Calculated properties

Formula; Symmetry; System; Method; Remark; Calculated bandgap energy [eV]; observed
HgCd3S2Se2; Pmm2; -; HSE06@PBE; -; 1.1; -
CdHg2SeTe2; P3m1; -; DFT-HSE06; -; 0.0; -
h-BN; P63/mmc, No. 194; -; DFT-HSE06; -; 4.8; band gap 5.97 eV (hexagonal, single crystal)
Al5P2As3; R3m, No. 160; -; DFT-r2SCAN; -; 1.7; -
8H-ZnS; P63mc, No. 186; uniaxial [0001] strain of +4.5%, laterally clamped; DFT (LDA); -; 2.0; unstrained ZnS (8H, P63mc): band gap 3.83 eV
rock-salt LiH; -; ε_biax = +1% in the (001) plane; HSE06@PBE; -; 3.9; -
BiSbSeTe2; R3m, No. 160; +2.4% [0001] uniaxial strain; HSE06@PBE; -; 0.2; -
4H-Ge; -; ε_biax = +3% in the (10-10) plane; PBEsol0; -; 0.0; -
zinc-blende SiGe; F-43m, No. 216; at p = 2 GPa; HSE06@PBE; -; 1.0; Si0.5Ge0.5 (alloy, amorphous): optical gap 1.45 eV (film, hydrogenated a-Si,Ge:H, about 50 at.% Ge, glow discharge, Tauc plot)
MoReS4; C2/m, No. 12; -; PBE+D3(BJ); -; 0.0; -
Re4S3Se5; Cm; -; DFT (LDA); -; 0.0; -
GaN; -; ε_biax = -0.75% in the (0001) plane; GW (G0W0@PBE); -; 3.2; unstrained GaN (P63mc): band gap 3.45 eV (298 K, direct)
Mo3Si5C8; P3m1, No. 156; under biaxial strain of +1.5% in the (0001) plane, other dimensions fixed; rSCAN; -; 0.0; -
B2AsSb; R3m; -; DFT-PBEsol; -; 0.6; -
Si2GeSn; Pmm2; +3% biaxial strain in the (001) plane, other dimensions held; PBE0; doubtful: the step to a band edge, which was taken from another method's bands, may not hold here; 1.2; -
TaN; I41md, No. 109; -; PBE0@PBE; -; 1.6; TaN (ε, hexagonal, P-62m): band gap 0 eV (a metal, no gap)